Compound & Symmetry & Case & Theory & Electron effective mass m* [m₀] \\
\hline
MgZnTe2 & P3m1 & +2.4% biaxial strain in the (0001) plane & DFT-LDA & 0.12 \\